Calculated properties

An O atom (bonded to 1 In, 1 Ga and 2 Zn; 2.89 Å from the defect) at interstitial H (charge -1; as a hydroxyl; nearest metals Ga at 2.5 Å, Zn at 2.5 Å, Ga at 2.9 Å, Zn at 2.9 Å and Zn at 3.2 Å) in amorphous InGaZnO4 of low density (4.75 g/cm³) was studied in HSE06 on r2SCAN geometries (remark: such values missed their lab check; a learned potential made the glass; metals trap two of the electrons, and in HSE06 such forms are almost never as stable as charge +1; includes a lasting rearrangement of the glass), where its quadrupole coupling C_Q of ¹⁷O equals -2.70 MHz.